First-principles data

- amorphous InGaZnO4 (a-InGaZnO4), O atom (bonded to 1 In and 2 Ga; 2.67 Å from the defect) at an O vacancy (charge 0; the missing O was bonded to 1 In, 1 Ga and 1 Zn; nearest metals Zn at 1.7 Å, Ga at 1.7 Å, In at 2.5 Å, Ga at 2.6 Å and In at 2.9 Å): HSE06 on r²SCAN geometries (remark: such values missed their lab check; a learned potential made the glass; includes a lasting rearrangement of the glass) C_Q(¹⁷O) 4.40 MHz
- amorphous In-Ga oxide (In:Ga = 1:5), O atom (neighbours Ga at 1.82 Å (which has 4 O), Ga at 1.93 Å (6 O), Ga at 1.98 Å (4 O); 2.76 Å from the defect) at interstitial H (charge -1; as H on metal; nearest metals Ga at 1.7 Å, In at 2.0 Å, Ga at 3.1 Å, Ga at 3.2 Å and Ga at 3.2 Å): LAK on r²SCAN geometries (remark: such values missed their lab check; a learned potential made the glass; usually not the lowest form at this charge; includes a lasting rearrangement of the glass) C_Q(¹⁷O) 4.53 MHz, quadrupolar asymmetry parameter η_Q 0.29
- amorphous Ga2O3 (a-Ga2O3), O atom (neighbours Ga at 1.84 Å (which has 4 O), Ga at 1.90 Å (4 O), Ga at 2.01 Å (5 O); 3.74 Å from the defect) at interstitial H (charge -1; as H on metal; nearest metals Ga at 1.5 Å, Ga at 1.9 Å, Ga at 2.9 Å, Ga at 3.2 Å and Ga at 3.3 Å): r2SCAN (remark: such values missed their lab check; a learned potential made the glass; usually not the lowest form at this charge) C_Q(¹⁷O) 4.42 MHz, quadrupolar asymmetry parameter η_Q 0.59
- amorphous In-Ga-Zn-O (In:Ga:Zn = 2:2:1), O atom (bonded to 2 In and 1 Zn; 3.84 Å from the defect) at interstitial H (charge -1; as a hydroxyl; nearest metals Zn at 2.4 Å, Zn at 2.5 Å, In at 2.8 Å, In at 2.9 Å and In at 2.9 Å): LAK on r²SCAN geometries (remark: such values missed their lab check; a learned potential made the glass; metals trap two of the electrons, and in HSE06 such forms are almost never as stable as charge +1; includes a lasting rearrangement of the glass) C_Q(¹⁷O) -3.66 MHz
- amorphous In-Zn-O with In:Zn = 1:2, O atom (bonded to 1 In and 3 Zn at 1.91 to 2.18 Å) (the higher in coupling of 2 such), defect-free, quenched sample 1: LAK on r²SCAN geometries (remark: such values missed their lab check; a learned potential made the glass) C_Q(¹⁷O) 3.92 MHz
- amorphous In-Ga-Zn-O (In:Ga:Zn = 10:1:1), O atom (of a hydroxyl; neighbours In at 2.18 Å (which has 5 O), In at 2.19 Å (5 O); H at 0.982 Å; 0.98 Å from the defect) at interstitial H (charge +1; as a hydroxyl; nearest metals In at 2.6 Å, In at 2.6 Å, In at 3.0 Å, In at 3.1 Å and In at 3.2 Å): LAK on r²SCAN geometries (remark: such values missed their lab check; a learned potential made the glass; includes a lasting rearrangement of the glass; the sign means little, as η is near 1) C_Q(¹⁷O) 5.55 MHz, quadrupolar asymmetry parameter η_Q 0.95